{"formula": "amorphous In-Ga-Zn oxide (In:Ga:Zn = 1:3:6)", "case": "O atom (bonded to 1 In and 2 Zn; 2.93 Å from the defect) at an O vacancy holding two H (charge 0; as two H on metals; the missing O was bonded to 4 Zn; nearest metals Zn at 1.8 Å, Zn at 2.1 Å, Zn at 2.4 Å, Zn at 2.8 Å and Ga at 3.4 Å)", "xc": "r²SCAN", "remark": "not checked against measurements; a learned potential made the glass; with the core hole its sign may differ", "initial-state O 1s core-level binding energy shift relative to the O average in the defect-free film [eV]": -0.48, "initial-state ΔBE(O 1s) vs. the same atom without the defect [eV]": 0.18}
{"formula": "amorphous In-Ga-Zn oxide (In:Ga:Zn = 3:2:1)", "case": "O atom (bonded to 1 In, 1 Ga and 2 Zn; 2.82 Å from the defect) at an O vacancy (charge +2; the missing O was bonded to 1 In, 1 Ga and 2 Zn; nearest metals Ga at 2.3 Å, Zn at 2.3 Å, Zn at 2.5 Å, In at 2.6 Å and Zn at 3.1 Å)", "xc": "r²SCAN", "remark": "not checked against measurements; a learned potential made the glass; without the cell's charged background, about 0.2 eV higher per unit of positive charge; with the core hole its sign may differ", "initial-state O 1s core-level binding energy shift relative to the O average in the defect-free film [eV]": 0.57, "initial-state ΔBE(O 1s) vs. the same atom without the defect [eV]": 0.36}
{"formula": "amorphous GaZnO_x (Ga/Zn = 1/5)", "case": "O atom (bonded to 1 Ga and 2 Zn; 3.06 Å from the defect) at an O vacancy holding two H (charge 0; as two H on metals; the missing O was bonded to 4 Zn; nearest metals Zn at 1.6 Å, Zn at 2.1 Å, Zn at 2.1 Å, Zn at 2.7 Å and Zn at 3.5 Å)", "xc": "r²SCAN", "remark": "not checked against measurements; a learned potential made the glass; includes a lasting rearrangement of the glass; with the core hole its sign may differ", "initial-state O 1s core-level binding energy shift relative to the O average in the defect-free film [eV]": -0.24, "initial-state ΔBE(O 1s) vs. the same atom without the defect [eV]": 0.03}
{"formula": "a-InGaZnO4 (low density, 5.53 g/cc)", "case": "O atom (bonded to 1 In, 2 Ga and 1 Zn; 3.61 Å from the defect) at two interstitial H from a split H2 (charge 0; as one H on metal and a hydroxyl; the metals nearest to either H are Zn at 1.6 Å, Ga at 2.4 Å, Zn at 2.5 Å, Ga at 2.6 Å and Zn at 2.7 Å)", "xc": "r²SCAN", "remark": "not checked against measurements; a learned potential made the glass; with the core hole its sign may differ", "initial-state O 1s core-level binding energy shift relative to the O average in the defect-free film [eV]": 0.11, "initial-state ΔBE(O 1s) vs. the same atom without the defect [eV]": -0.07}
{"formula": "amorphous InZnO_x (In/Zn = 2/1)", "case": "O atom (bonded to 3 In and 2 Zn; 2.79 Å from the defect) at an O vacancy (charge +2; the missing O was bonded to 3 In; nearest metals In at 1.9 Å, In at 2.2 Å, In at 2.5 Å, In at 3.0 Å and In at 3.2 Å)", "xc": "r²SCAN", "remark": "not checked against measurements; a learned potential made the glass; without the cell's charged background, about 0.2 eV higher per unit of positive charge; with the core hole its sign may differ", "initial-state O 1s core-level binding energy shift relative to the O average in the defect-free film [eV]": 0.23, "initial-state ΔBE(O 1s) vs. the same atom without the defect [eV]": 0.01}
{"formula": "amorphous In-Ga-Zn-O (In:Ga:Zn = 1:1:2)", "case": "O vacancy holding two H (charge +2)", "xc": "r²SCAN", "remark": "not checked against measurements; a learned potential made the glass; without the cell's charged background, about 0.2 eV higher per unit of positive charge; with the core hole its sign may differ; some sites include a lasting rearrangement of the glass", "O 1s core-level shift ΔEB in the initial-state approximation, averaged over O within 4 Å of the defect excluding hydroxyl groups and referenced to those atoms without the defect (mean value for 8 sites) [eV]": 0.19, "minimum over 8 defect sites of the mean initial-state O 1s core-level binding-energy shift of non-hydroxyl O atoms within 4 Å of the defect, relative to the same atoms without the defect [eV]": 0.02, "initial-state O 1s ⟨EB(with defect) − EB(without defect)⟩ over the same non-OH O atoms within 4 Å of the defect (maximum of 8 sites) [eV]": 0.29}
{"formula": "amorphous In-Ga-Zn oxide (In:Ga:Zn = 2:3:1)", "case": "O atom (bonded to 1 In and 2 Ga; 2.68 Å from the defect) at an O vacancy holding two H (charge 0; as two H on metals; the missing O was bonded to 1 In and 2 Ga; nearest metals Ga at 2.0 Å, In at 2.1 Å, Ga at 2.5 Å, In at 3.0 Å and Ga at 3.4 Å)", "xc": "r²SCAN", "remark": "not checked against measurements; a learned potential made the glass; with the core hole its sign may differ", "initial-state O 1s core-level binding energy shift relative to the O average in the defect-free film [eV]": -0.23, "initial-state ΔBE(O 1s) vs. the same atom without the defect [eV]": -0.12}
{"formula": "amorphous In-Ga-Zn-O (In:Ga:Zn = 1:4:1)", "case": "O atom (bonded to 2 Ga and 1 Zn; to 2 Ga without the defect; 3.54 Å from the defect) at interstitial H (charge -1; as a hydroxyl; nearest metals Ga at 2.3 Å, Ga at 2.5 Å, Ga at 2.5 Å, Ga at 2.9 Å and In at 3.3 Å)", "xc": "r²SCAN", "remark": "not checked against measurements; a learned potential made the glass; metals trap two of the electrons, and in HSE06 such forms are almost never as stable as charge +1; includes a lasting rearrangement of the glass; without the cell's charged background, about 0.2 eV higher per unit of positive charge; with the core hole its sign may differ", "initial-state O 1s core-level binding energy shift relative to the O average in the defect-free film [eV]": -0.47, "initial-state ΔBE(O 1s) vs. the same atom without the defect [eV]": 0.00}